Computed values

Se4Sn3Sr [Pm-3m] by PBEsol => θD from the mean sound velocity 238.4 K
GaPd2Pt [Fmmm] by PET-MAD-S 1.6 (machine-learned potential) => θD from the mean sound velocity 264.2 K
K2P2PbSn [P3m1] by PBEsol => θD from the mean sound velocity 212.8 K
NbPtSi [Pnma] by PBEsol => θD from the mean sound velocity 383.4 K